{"formula": "glassy Si-N-H-O (21 at.% N, 8 at.% H and 7 at.% O, balance Si, mass density 2.140 g cm⁻³)", "xc": "r2SCAN+rVV10", "remark": "a learned potential made the glass", "harmonic phonon specific heat at 100 K [J g⁻¹ K⁻¹]": 0.269, "harmonic phonon specific heat at 150 K [J g⁻¹ K⁻¹]": 0.437, "harmonic phonon specific heat at 200 K [J g⁻¹ K⁻¹]": 0.572, "harmonic phonon specific heat at 250 K [J g⁻¹ K⁻¹]": 0.676, "harmonic phonon specific heat at 300 K [J g⁻¹ K⁻¹]": 0.757, "harmonic phonon specific heat at 400 K [J g⁻¹ K⁻¹]": 0.867}
{"formula": "a-Fe-P-C-V (15 at.% P, 10 at.% C and 7.5 at.% V, balance Fe)", "xc": "r2SCAN meta-GGA", "remark": "a learned potential made the glass", "harmonic phonon specific heat at 100 K [J g⁻¹ K⁻¹]": 0.245, "harmonic phonon specific heat at 150 K [J g⁻¹ K⁻¹]": 0.344, "harmonic phonon specific heat at 200 K [J g⁻¹ K⁻¹]": 0.402, "harmonic phonon specific heat at 250 K [J g⁻¹ K⁻¹]": 0.437, "harmonic phonon specific heat at 300 K [J g⁻¹ K⁻¹]": 0.460, "harmonic phonon specific heat at 400 K [J g⁻¹ K⁻¹]": 0.486}
{"formula": "amorphous Al66La34 oxide", "xc": "r2SCAN+rVV10", "remark": "a learned potential made the glass", "harmonic phonon specific heat at 100 K [J g⁻¹ K⁻¹]": 0.192, "harmonic phonon specific heat at 150 K [J g⁻¹ K⁻¹]": 0.295, "harmonic phonon specific heat at 200 K [J g⁻¹ K⁻¹]": 0.380, "harmonic phonon specific heat at 250 K [J g⁻¹ K⁻¹]": 0.446, "harmonic phonon specific heat at 300 K [J g⁻¹ K⁻¹]": 0.497, "harmonic phonon specific heat at 400 K [J g⁻¹ K⁻¹]": 0.565}
{"formula": "glassy Te-Ge-As-Se (24 at.% Ge, 10 at.% As and 8 at.% Se, balance Te)", "xc": "r2SCAN+rVV10", "remark": "a learned potential made the glass", "harmonic phonon specific heat at 500 K [J g⁻¹ K⁻¹]": 0.234, "harmonic phonon specific heat at 600 K [J g⁻¹ K⁻¹]": 0.235}
{"formula": "glassy Se-As-In (34 at.% As and 9 at.% In, balance Se)", "xc": "r2SCAN+rVV10", "remark": "a learned potential made the glass", "harmonic phonon specific heat at 100 K [J g⁻¹ K⁻¹]": 0.219, "harmonic phonon specific heat at 150 K [J g⁻¹ K⁻¹]": 0.260, "harmonic phonon specific heat at 200 K [J g⁻¹ K⁻¹]": 0.279, "harmonic phonon specific heat at 250 K [J g⁻¹ K⁻¹]": 0.288, "harmonic phonon specific heat at 300 K [J g⁻¹ K⁻¹]": 0.294, "harmonic phonon specific heat at 400 K [J g⁻¹ K⁻¹]": 0.300}
{"formula": "glassy silicon boron oxide (B/(Si+B) = 0.33)", "xc": "r2SCAN+rVV10", "remark": "a learned potential made the glass", "harmonic phonon specific heat at 500 K [J g⁻¹ K⁻¹]": 1.03, "harmonic phonon specific heat at 600 K [J g⁻¹ K⁻¹]": 1.11}
{"formula": "amorphous B60C17N15H8 at 2.468 g/cm³", "xc": "r2SCAN+rVV10", "remark": "a learned potential made the glass", "harmonic phonon specific heat at 500 K [J g⁻¹ K⁻¹]": 1.55, "harmonic phonon specific heat at 600 K [J g⁻¹ K⁻¹]": 1.72}
{"formula": "a-Ni-Zr-P (27 at.% Zr and 25 at.% P, balance Ni)", "xc": "r2SCAN meta-GGA", "remark": "a learned potential made the glass", "harmonic phonon specific heat at 500 K [J g⁻¹ K⁻¹]": 0.397, "harmonic phonon specific heat at 600 K [J g⁻¹ K⁻¹]": 0.402}